Within r2SCAN, a substitutional sulfur impurity at the oxygen site ($\mathrm{S_{O}}$) (site 2 of 3) in monoclinic BaO$_3$RhSr in #12 (1 out of 18) is found to have a substitution energy E$_{sub}$ of 2.15 eV.

A substitutional bromine impurity at the chlorine site ($\mathrm{Br_{Cl}}$) in trigonal Cl$_6$Cs$_2$LiRh in #164 (1 out of 18) was studied in MACE-MPA-0+D3(BJ) (machine-learned potential), where its substitution energy E$_{sub}$ equals 0.34 eV.

A B-for-Zn substitution in orthorhombic ZnCu<sub>2</sub>SiSe<sub>4</sub> (1/4 substitution) was studied in PBEsol, where its substitution energy E$_{sub}$ equals 2.89 eV.

S substituting for P (next to 1 Al and 3 Ga) in Ga7AlN6P2 in Cm (1 in 4) was studied in SCAN+rVV10 (remark: doubtful: it includes the strain energy of another functional's geometry), where its substitution energy E$_{sub}$ equals -0.11 eV.

Within PBEsol, a substitutional silicon impurity at the phosphorus site ($\mathrm{Si_{P}}$) in monoclinic As$_3$In$_5$P$_2$ in #5 (1 out of 6) is found to have a substitution energy E$_{sub}$ of 1.56 eV.

A substitutional copper impurity at the zinc site ($\mathrm{Cu_{Zn}}$) (site 2 of 3) in O$_4$SiZn$_2$-V in #74 (1 out of 8) was studied in PBEsol, where its substitution energy E$_{sub}$ equals 2.26 eV.

Within HSE06, a substitutional zinc impurity at the magnesium site ($\mathrm{Zn_{Mg}}$) in orthorhombic MgRhY in #62 (1 out of 8) is found to have a substitution energy E$_{sub}$ of -0.21 eV.

A substitutional indium impurity at the tin site ($\mathrm{In_{Sn}}$) in cubic Pd$_7$Sn in #225 (1 out of 4) was studied in BEEF-vdW, where its substitution energy E$_{sub}$ equals 0.30 eV.

Within PET-OMAD-S (machine-learned potential), a substitutional zirconium impurity at the bismuth site ($\mathrm{Zr_{Bi}}$) in monoclinic BiS$_4$Tl$_2$Y in #10 (1 out of 4) is found to have a substitution energy E$_{sub}$ of -3.18 eV.

A substitutional chlorine impurity at the sulfur site ($\mathrm{Cl_{S}}$) (site 1 of 2) in tetragonal CS$_3$Y$_4$ in #139 (1 out of 12) was studied in PBEsol, where its substitution energy E$_{sub}$ equals 1.10 eV.

Ru substituting for Rh in C15 LuRh2 in Fd-3m (1 in 16) was studied in r2SCAN, where its substitution energy E$_{sub}$ equals 0.67 eV.

Within PBEsol, Co substituting for Mn in τ-MnAl in P4/mmm (1 in 16) (remark: doubtful) is found to have a substitution energy E$_{sub}$ of -0.31 eV.